With PET-MAD-S 1.6 (machine-learned potential), we obtain for an aluminum substitutional on magnesium in MgCdZn2O4 (space group P-42m, #111) (1 of 4 replaced) a substitution energy E_sub of -1.2 eV.
Calculations on a boron substitutional on carbon (site 2 of 3) in Zr7C3N4 (space group Cm, #8) (1 of 9 replaced) with hybrid DFT (HSE06) yield a substitution energy E_sub of 1.1 eV.
With DFT (r2SCAN), we obtain for an antimony substitutional on chromium (6-fold site) in Cr3GaC2 (space group P6_3/mmc, #194) (1 of 24 replaced) (remark: doubtful) a substitution energy E_sub of 5.8 eV.
With hybrid DFT (HSE06), we obtain for a chlorine substitutional on fluorine in RaFAt (space group P4/nmm, #129) (1 of 8 replaced) a substitution energy E_sub of 2.4 eV.
With OFR2, we obtain for a tin substitutional on aluminum (site 1 of 6) in RhCu3Al6 (space group P3m1, #156) (1 of 18 replaced) (remark: doubtful: it includes the strain energy of another functional's geometry) a substitution energy E_sub of 0.9 eV.
With DFT (r2SCAN), we obtain for an oxygen substitutional on nitrogen (site 2 of 4) in YScN2 (space group P2/m, #10) (1 of 12 replaced) a substitution energy E_sub of -3.2 eV.
With PET-OMat-S (machine-learned potential), we obtain for a cadmium substitutional on indium in Ti4InN2S (space group P-6m2, #187) (1 of 4 replaced) a substitution energy E_sub of 0.3 eV.
With r2SCAN+rVV10, we obtain for a vanadium substitutional on copper in chalcopyrite copper aluminum disulfide (1 of 10 replaced) a substitution energy E_sub of 1.0 eV.
With hybrid DFT (HSE06), we obtain for B substituting for C in rock-salt ThC (space group Fm-3m) (1 in 16) a substitution energy E_sub of 1.2 eV.
With vdW-DF3-opt1, we obtain for a cadmium substitutional on silicon in ThSi2-type yttrium disilicide (space group I4_1/amd, #141) (1 of 20 replaced) (remark: doubtful: it includes the strain energy of another functional's geometry) a substitution energy E_sub of 0.1 eV.
Calculations on a sodium substitutional on zirconium in Ti4Zr2C5 (space group C2/m, #12) (1 of 6 replaced) with PET-OMAD-S (machine-learned potential) yield a substitution energy E_sub of 4.5 eV.
Calculations on Mn substituting for Ta in TaS2 (space group R-3m) (1 in 8) with PET-OMat-S (machine-learned potential) (remark: doubtful: it includes the strain energy of another functional's geometry) yield a substitution energy E_sub of 1.5 eV.
Calculations on a copper substitutional on magnesium (14-fold site) in Mg5PdAl (space group P4/mmm, #123) (1 of 20 replaced) with DFT (r2SCAN) yield a substitution energy E_sub of 0.5 eV.
With optPBE-vdW, we obtain for a boron substitutional on carbon in Hf4C2SbTe (space group P-6m2, #187) (1 of 8 replaced) a substitution energy E_sub of 0.4 eV.
With hybrid DFT (HSE06), we obtain for a thallium substitutional on aluminum in Ag7Al (space group Fm-3m, #225) (1 of 4 replaced) a substitution energy E_sub of 0.4 eV.
With DFT (LDA), we obtain for a gold substitutional on palladium in ScPdP (space group P31m, #157) (1 of 9 replaced) (remark: doubtful: it includes the strain energy of another functional's geometry) a substitution energy E_sub of 1.1 eV.